- the gas-phase dissociative ionization e⁻ + AlCl(NH3) → AlCl⁺ + NH3 + 2 e⁻: r2SCAN-D4//ωB97X-D3(BJ) (remark: not checked against measurements) Eth (thermochemical, 0 K) 9.48 eV
- gas-phase dipolar dissociation e⁻ + AlH(AsH3) → AlH⁻ + AsH3⁺ + e⁻: ωB97M-V//ωB97X-D3(BJ) (remark: not checked against measurements; the neutral has a lower form) Eth (thermochemical, 0 K) 9.80 eV